DFT results

Task: estimate the a mean-field microkinetic model on r²SCAN+rVV10//rev-vdW-DF2 (worse than guessing on published processes) result for ruthenium thermal ALD on the Ru(0001) surface by alternating Ru(DMBD)(CO)$_{3}$ and H$_{2}$ pulses (doses: 10 Pa for 2 s then 100 Pa for 10 s, with 5 s purges, dmbd: 2,3-dimethylbutadiene) (remark: this model missed its lab check; the model has no sink for the precursor's carbon, so any that stays limits growth; self-limited growth).
Answer: net Ru loading per cycle at T = 300 °C 2.2 atoms/nm² and net Ru loading per cycle at T = 400 °C 2.6 atoms/nm²

Q: What does r²SCAN give for Mg-substituted wurtzite ZnO (8.33% cation-site substitution) (cell and ions relaxed to zero stress, one Zn$_{44}$Mg$_{4}$O$_{48}$ SQS cell, single ferroelectric domain) (remark: the same calculation in r2SCAN+rVV10 missed its lab check)?
A: The d33 piezoelectric coefficient is 12.0 pm/V, the d31 piezoelectric coefficient is -5.9 pm/V, the d15 piezoelectric coefficient is -12.5 pm/V and the d$_{33}$,f of a substrate-clamped film along the c axis is 5.97 pm/V.

Task: estimate the HSE06 result for B on O's site in Dy2O3 (Ia-3) (with the pure elements as reservoirs) (remark: the guest's 4f shell is frozen; not checked against measurements).
Answer: defect formation energy at mid-gap 5.46 eV, thermodynamically stable charge state at E$_{F}$ = E$_{VBM}$ + E$_{g}$/2 4 e, ΔE$_{f}$(q = +4) with the Fermi energy at the VBM -5.48 eV, ΔE$_{f}$(q = +3) with the Fermi energy at the VBM -2.75 eV, ΔE$_{f}$(q = +2) with the Fermi energy at the VBM 0.71 eV and ΔE$_{f}$(q = 0) with the Fermi energy at the VBM 9.05 eV

Q: What does rev-vdW-DF2//r²SCAN+rVV10 give for the reaction Si (adatom) + Al (top layer) → Si (top layer) + Al (adatom) (an adatom's exchange into the top layer) on bare AlAs(110) (surface cell area 1.36 nm²) (remark: not checked against measurements; a structure isn't fully relaxed)?
A: The E$_{a}$ is 1.15 eV and the barrier for the reverse reaction is 1.26 eV.